monoclinic Ga2Te3 in Cc, monoclinic | DFT-HSE06 | theoretical minimum direct band gap: 1.58 eV
Mg8Hg16Cd7SnS32 in I-42m | HSEsol | theoretical band gap with SOC: 0.84 eV | density: 5.67 g cm⁻³ | energy relative to the most stable decomposition products: 35 meV atom⁻¹
trigonal Cu18MoO36Sc17 in P-3m1, trigonal | r2SCANh (remark: the magnetic order is undecided) | maximum local magnetic moment: 1.71 μB | μ_0M_s: 0.04 T
Zr8CO3 in C2/m, interstitial Cl | DFT-r2SCAN (remark: with one O atom pushed out of its site, with the framework broken) | Cl–host binding energy for a single guest atom: 0.94 eV